crystal & space group & system & theory & remark & result \\
\hline
monoclinic HfO2 & P21/c & vacancy of O next to a vacancy of O, in its lowest form at each charge & DFT-HSE06 & the pair may not be bound; its two charges lie on unlike sites or axes; not checked against measurements & ε(+3/+4) − E$_{v}$ 3.16 eV \\
titanium vacancy in amorphous Ti$_{42}$C$_{17}$N$_{41}$ & - & mean over sites & DFT-r2SCAN & not checked against measurements; a learned potential made the glass; sites were chosen for an easy hop of the host's atom & Ti vacancy formation energy, bulk titanium reference 3.78 eV \\
wurtzite GaN with Zn on 12.5% of the cation sites and compensating vacancies on 4.17% of the N sites & - & stress-free, one quasi-random Ga42Zn6N46 cell, lowest unconstrained path found for polarization reversal in 48 formula units & DFT-r2SCAN & not checked against measurements & polarization switching barrier 98.7 meV per formula unit \\
BH$_{2}$OH* dissociation into BH$_{2}$* and OH* on Mo(110) & - & - & rev-vdW-DF2 & not checked against measurements & energy of reaction with all species adsorbed separately -0.26 eV \\
the gas-phase oxygen transfer MoO2F2 + CO → MoOF2 + CO2 & - & - & r²SCAN-D4//ωB97X-D3(BJ) & the same calculation in ωB97M-V missed its lab check on activation energies & activation enthalpy ΔH‡ at 298 K for the triplet pathway from isolated reactants 278.5 kJ mol⁻¹ \\
zinc-blende GaAs & F-43m & P on As's site next to a vacancy of As, in the lowest form on its migration path & DFT-PBEsol & a rival form or path lies close; the same calculation in r2SCAN missed its lab check & lowest diagonal component of the elastic dipole tensor in its principal axes, for charge state +1 and a Fermi level at the valence band edge (positive if it swells the crystal) -11.8 eV; middle of the three eigenvalues of the elastic dipole P, charge state q = +1, Fermi level pinned at the VBM, P > 0 for expansion -5.1 eV; most positive principal value of the elastic dipole tensor for charge state +1, Fermi level pinned at the VBM (positive for an expansive defect) -2.6 eV \\
low quartz (silica) & - & nearest-neighbor Va$_\text{Si}$–F$_\text{O}$ pair, charge -3, C1 symmetry & DFT-r2SCAN & further local modes may be missing & F-Si bond distance at the defect site 1.567 Å; total spin magnetic moment 0 Bohr magnetons \\
amorphous Ga-Zn oxide (Ga:Zn = 5:1) & - & O atom (bonded to 3 Ga; to 2 Ga without the defect; 2.97 Å from the defect) at an O vacancy (charge 0; the missing O was bonded to 3 Ga; nearest metals Ga at 1.4 Å, Ga at 1.5 Å, Ga at 2.1 Å, Ga at 3.2 Å and Ga at 3.3 Å) & LAK on r²SCAN geometries & such values missed their lab check; a learned potential made the glass & NQCC C_Q for ¹⁷O 5.75 MHz \\
Nb(110) + 0.8 F nm⁻² (terrace) & - & etch step *NbF3 + *F → NbF4(g) (the Nb is an adatom, and takes F from the terrace), 1.23 nm² cell & r²SCAN+rVV10 & not checked against measurements; a higher saddle may lie on the way; the open-shell product is less sure & overall barrier height with desorption, max(E$_{j}$ − E$_{i}$) for state j after state i 3.91 eV \\
hexagonal indium nitride & P6$_{3}$mc & threading screw dislocation (TSD), Burgers vector [0001], line along [0001], core structure: double 6 ring, with its middle columns unbonded, dipole array with cores 21 Å apart & DFT-r2SCAN & not checked against measurements & minimum Voronoi atomic volume deviation from the bulk value in the core region -3.4 %; maximum Voronoi volumetric strain of an atom in the core, relative to bulk 9.8 % \\
cadmium–hafnium neutral-atom pair in isolation & - & lowest electronic state found, spin-unrestricted & scalar-relativistic r²SCAN & spin-contaminated, so the true ground state's may differ & N↑ − N↓ at 2.2 Å separation 2; N↑ − N↓ at 2.4 Å separation 2 \\
single Na atom on freestanding 1T-PtS$_{2}$ monolayer with two S vacancies at nearest sites on opposite faces & - & where it lands, in a periodic sheet of 46 atoms & r²SCAN+rVV10 & - & HOMO energy relative to the vacuum level on the atom's side -4.94 eV; lowest unoccupied molecular orbital (LUMO) energy with respect to the vacuum on the atom's side of the sheet -4.36 eV \\
a Si vacancy with added H near the interface of SiO2 on Si(001) (model 3) & - & 3.4 Å into the Si from interface 1 & HISS & one site in one model; includes a wider rearrangement of the stack; not checked against measurements & E$_{b}$(H) at constant q = -1 (vs. free H atom, E$_{b}$ > 0 means bound) 3.06 eV; E$_{b}$(H) at constant q = -2 (vs. free H atom, E$_{b}$ > 0 means bound) 2.94 eV; H binding energy with respect to the isolated atom, Fermi energy at the conduction-band edge of Si (positive if binding is favourable) 3.06 eV \\
cubic nickel monoaluminide & Pm-3m & freestanding 1.82-nm-thick (110)-oriented thin film, 9 atomic layers & RPBE on rescaled r²SCAN geometries & not checked against measurements & per-atom excess energy E$_{exc}$ vs. bulk (0 K) 0.120 eV per atom; effective surface energy γ$_{eff}$ at 0 K (excess energy per nominal area) 1.44 J m-2 \\
atomic O on unsupported 1L WS$_{2}$ & - & coverage 0.72 per nm² & r²SCAN+rVV10 & not checked against measurements & E$_{ads}$ (negative for stable adsorption) -3.25 eV; E$_{ads}$ (vs. ½ O$_{2}$) -0.42 eV \\
amorphous indium gallium zinc oxide with an atomic ratio of In:Ga:Zn = 3:2:1 & - & H atom (neighbours Zn at 1.67 Å (which has 4 O); nearest O at 2.22 and 2.55 Å) with the most spin in its sphere at interstitial H (charge 0; as H on metal; nearest metals Zn at 1.7 Å, Zn at 2.3 Å, Ga at 2.9 Å, Ga at 3.2 Å and Ga at 3.3 Å) & HSE06 on r²SCAN geometries & a learned potential made the glass; the structure isn't a minimum in HSE06; this form is never the stable one in HSE06 & s-orbital spin population in the atom's PAW sphere 0.241 electrons \\
gas-phase reaction MoCl5(hmds) → MoCl5 + hmds & - & hmds: bis(trimethylsilyl)amido & a collision-limit estimate on CCSD(T)//PBE0-D3(BJ) & not checked against measurements & log10(k∞,max/s⁻¹) at 200 °C 2.9; log10(k∞,max/s⁻¹) at 300 °C 6.2; log10(k∞,max/s⁻¹) at 400 °C 8.4 \\
amorphous InGaZnO$_{4}$ cooled from the melt at 3 K/ps & - & In atom (bonded to 6 O; 3.92 Å from the defect) at an O vacancy holding one H (charge -1; as H on metal; the missing O was bonded to 2 In and 1 Zn; nearest metals In at 1.8 Å, In at 1.8 Å, Zn at 2.0 Å, Ga at 3.0 Å and Ga at 3.4 Å) & LAK on r²SCAN geometries & such values missed their lab check, which had only other elements; a learned potential made the glass; metals trap two of the electrons, and in HSE06 such forms are almost never as stable as charge +1; the sign means little, as η is near 1 & ¹¹⁵In quadrupole coupling C_Q (eQV_zz/h) -136 MHz \\
step *Ir(acac)3 + *O → *Ir(CH$_{3}$C(O)CC(CH$_{3}$)O)(acac)2 + *OH on the (111) facet of iridium & - & acac: acetylacetonate & r²SCAN+rVV10//rev-vdW-DF2 & the same calculation in rev-vdW-DF2 missed its lab check; the barrier may be far too high, as the path may not begin at the reactant's lowest pose & activation energy relative to the separately adsorbed reactants 1.59 eV \\
Be-substituted ZnO in the layered hexagonal phase, kept flat, with Be at 4.17% cation-site occupancy & - & stress-free, one quasi-random Zn46Be2O48 cell & DFT (LDA) & not checked against measurements & lattice constant a 3.338 Å; cell parameter c 4.446 Å \\
germanium interstitial in amorphous Al$_{2}$O$_{3}$ & - & charge +2, mean over cells & r²SCAN+rVV10 on r²SCAN geometries & not checked against measurements; a learned potential made the glass; a lower path may be missing; a saddle is unconfirmed & overall barrier to travel 10 Å from the most stable position 3.74 eV \\
amorphous-phase In$_{2}$O$_{3}$ & - & In atom (neighbours O at 2.10, 2.14, 2.22, 2.25, 2.29 and 2.30 Å; nearest metal In at 3.25 Å), defect-free, quenched sample 3 & DFT-r2SCAN & not checked against measurements; a learned potential made the glass & In 1s binding energy shift in the initial-state approximation, relative to the In mean in the pristine film 0.24 eV \\
Si(111) with one H bonded to every outermost Si atom & - & etch step (*Si)SiH2Cl + H2O(g) → *SiH + SiH2Cl(OH)(g) (H2O breaking the last Si-Si back bond), 1.15 nm² cell & r²SCAN+rVV10 & - & new silicon–hydrogen bond length in the product 1.50 Å \\
HfO$_{2}$ in the tetragonal P42/nmc phase with 6.25% scandium and 3.12% tungsten substitution on the cation sublattice & - & stress-free, one quasi-random Hf29Sc2WO64 cell & DFT-PBEsol & the same calculation in r2SCAN+rVV10 missed its lab check; linear only in small fields; functionals disagree widely & mean strain-clamped static permittivity, electronic plus ionic 73.7; smallest principal static relative permittivity, strain-clamped 19.7; middle eigenvalue of the static dielectric tensor at fixed strain 83.9; highest principal static relative permittivity at constant strain 117.6 \\